DFT results

When rock salt GaN with Sc on 50% of the cation sites (stress-free, one quasi-random Ga24Sc24N48 cell) is calculated with r2SCAN+rVV10, the volume per cation site is 20.76 Å³.
We ran r2SCAN+rVV10 on the polar Pca2₁ phase of HfO2 with 6.25 cat.% La and compensating vacancies on 1.56% of O sites ((111) film at -1% biaxial strain, one quasi-random Hf30La2O63 cell) and found that its volume per cation site is 33.44 Å³, its mean polar displacement of the anions from their fluorite sites is 0.282 Å and its mean in-plane stress (positive if tensile) is -3.6 GPa.
When HfO2 (polar orthorhombic, No. 29) doped with Y on 12.5% of cation sites and F on 6.25% of anion sites (stress-free, one quasi-random Hf28Y4O60F4 cell, lowest unconstrained path found for polarization reversal in 32 formula units) is calculated with r2SCAN+rVV10, the volume per cation site (at the transition state) is 33.78 Å³ and the calculated band gap (at the transition state) is 4.86 eV.
We ran r2SCAN+rVV10 on polar orthorhombic (Pca21) Hf0.5Zr0.5O2 ((111) film at -3% biaxial strain, one quasi-random Hf16Zr16O64 cell) and found that its volume per cation site is 32.33 Å³, its mean polar displacement of the anions from their fluorite sites is 0.305 Å and its mean in-plane stress (positive if tensile) is -13.9 GPa.
When La-doped tetragonal (P42/nmc) Hf0.75Zr0.25O2 with La on 12.5% of cation sites and compensating vacancies on 3.12% of O sites (stress-free, one quasi-random Hf21Zr7La4O62 cell) is calculated with r2SCAN+rVV10 (remark: the tetragonal cell is distorted, and is tetragonal only on average; nearer to cubic than to tetragonal), the volume per cation site is 34.31 Å³.
When polar orthorhombic (Pca21) ZrO2 ((111) film at -3% biaxial strain, lowest unconstrained path found for polarization reversal in 32 formula units) is calculated with r2SCAN+rVV10, the volume per cation site (at the transition state) is 32.73 Å³ and the calculated band gap (at the transition state) is 4.49 eV.
When the polar Pca2₁ phase of ZrO2 with 6.25 cat.% Y and compensating vacancies on 1.56% of O sites ((001) film at -2% biaxial strain, one quasi-random Zr30Y2O63 cell, uniform polarization reversal with the polar and spacer layers swapping roles) is calculated with r2SCAN+rVV10, the volume per cation site (at the transition state) is 33.33 Å³ and the calculated band gap (at the transition state) is 3.97 eV.
We ran r2SCAN+rVV10 on Mg/Ta co-doped rocksalt AlN with 16.7% Mg and 8.33% Ta on the cation sites (stress-free, one quasi-random Al36Mg8Ta4N48 cell) and found that its volume per cation site is 17.57 Å³.
We ran r2SCAN+rVV10 on polar orthorhombic (Pca21) HfO2 with Y on 12.5% of the cation sites, Ce on 6.25% of the cation sites and compensating vacancies on 3.12% of the O sites (stress-free, one quasi-random Hf26Y4Ce2O62 cell, uniform polarization reversal with oxygen crossing the cation planes, through Pbcm) (remark: the polar phase is strongly distorted) and found that its volume per cation site (at the transition state) is 34.09 Å³ and its calculated band gap (at the transition state) is 1.99 eV.
We ran r2SCAN+rVV10 on wurtzite-structure ZnO with 50% of its cation sites occupied by Mg ((0001) film at +3% biaxial strain, one quasi-random Zn24Mg24O48 cell, lowest unconstrained path found for polarization reversal in 48 formula units) and found that its volume per cation site (at the transition state) is 21.45 Å³, its c/a ratio (at the transition state) is 1.324 and its calculated band gap (at the transition state) is 2.49 eV.
We ran r2SCAN+rVV10 on the polar Pca2₁ phase of Hf0.5Zr0.5O2 with 3.12 cat.% Mg and compensating vacancies on 1.56% of O sites ((111) film at -3% biaxial strain, one quasi-random Zr16Hf15MgO63 cell, uniform polarization reversal through the tetragonal structure) (remark: the tetragonal structure is no minimum here, so the path may pass by others) and found that its volume per cation site (at the transition state) is 32.95 Å³ and its calculated band gap (at the transition state) is 4.22 eV.
We ran r2SCAN+rVV10 on (Mg, Hf) co-doped layered hexagonal Al0.67Sc0.33N with 2.08% Mg and 2.08% Hf on the cation sites, layers held flat (stress-free, one quasi-random Al30Sc16HfMgN48 cell) and found that its volume per cation site is 22.07 Å³ and its c/a ratio is 1.249.
When the polar Pca2₁ phase of Hf0.5Zr0.5O2 with 3.12 cat.% Ca and compensating vacancies on 1.56% of O sites (stress-free, one quasi-random Zr16Hf15CaO63 cell, uniform polarization reversal through the tetragonal structure) is calculated with r2SCAN+rVV10, the volume per cation site (at the transition state) is 33.69 Å³ and the calculated band gap (at the transition state) is 4.35 eV.
When tetragonal (P42/nmc) Hf0.5Zr0.5O2 with Zn on 3.12% of the cation sites and compensating vacancies on 1.56% of the O sites (clamped to the polar phase's (111) plane at 0% biaxial strain, in its own lowest orientation, one quasi-random Zr16Hf15ZnO63 cell) is calculated with r2SCAN+rVV10, the volume per cation site is 33.37 Å³ and the mean in-plane stress (positive if tensile) is 0.4 GPa.
When Te-doped polar orthorhombic Hf0.5Zr0.5O2 (Pca2₁) with Te on 6.25% of cation sites (stress-free, one quasi-random Hf15Zr15Te2O64 cell) is calculated with r2SCAN+rVV10, the volume per cation site is 33.83 Å³ and the mean polar displacement of the anions from their fluorite sites is 0.279 Å.
We ran r2SCAN+rVV10 on monoclinic P21/c Hf0.5Zr0.5O2 doped with 6.25% Si on the cation sites (clamped to the polar phase's (001) plane at 0% biaxial strain, in its own lowest orientation, one quasi-random Hf15Zr15Si2O64 cell) (remark: the monoclinic phase is strongly distorted) and found that its volume per cation site is 33.91 Å³ and its mean in-plane stress (positive if tensile) is -5.2 GPa.